First-principles data

Crystal & System & Theory & Remark & Final-state contribution to the Zn 2p3/2 core-level shift relative to the substrate peak [eV] \\
\hline
hydroxylated wurtzite ZnO(0001), with 5.6 bridging OH per nm² & surface Zn atom (bonded to 4 O; 1.3 Å below the adsorbate-free surface's top heavy atom; Zn-O 1.97 to 2.08 Å; one of 2 alike) beside reacted SiH4 (split into SiH3 (on O) and H (on Zn)), coverage 0.92 per nm² & r2SCAN ΔSCF on r2SCAN+rVV10 geometries & its lab check passed, but had no case like this; the slab has an unscreened polarization field; other products may be lower & 0.24 \\